formula & case & method & remark & result \\
\hline
dried amorphous SiO2, with strained, exposed Si and 1.4 free OH per nm² & reaction O-H* + Si2Cl6 → O-Si(SiCl3)Cl2* + HCl (first ligand exchange; SiCl3 = trichlorosilyl), 1.45 nm² cell & HSE06-D3(BJ)//r2SCAN+rVV10 with a CCSD(T) cluster correction & not checked against measurements; includes a rearrangement after desorption; one patch of a glass that a learned potential made & desorption energy of the gaseous product -0.31 eV \\
clean monoclinic HfO2(001) surface & surface Hf atom (bonded to 4 O, and to N of the adsorbate; 0.8 Å below the adsorbate-free surface's top heavy atom) beside reacted SiMe3(NHSiMe3) (split into C3H10NSi (on Hf) and C3H9Si (on O)), coverage 0.95 per nm² & r2SCAN ΔSCF on r2SCAN+rVV10 geometries & its lab check passed, but had no case like this; the surface is metastable, as it has a lower form; its calibration, in a metal, may not carry over; other products may be lower; less sure for a transition metal in a compound & core-level Hf 4f7/2 binding energy (from the vacuum level of the adsorbate-free surface, calibrated to one measured line) 22.07 eV \\